Calculated properties

Task: estimate the optB88-vdW//rev-vdW-DF2 result for the reaction cyclo[CCHCH(O)CH2CH2CH]* + O* → cyclo[CCCH2CH2CH(O)CH]* + OH* on Ru(0001) (remark: the same calculation in rev-vdW-DF2 missed its lab check).
Answer: activation barrier from the separately adsorbed reactants 1.52 eV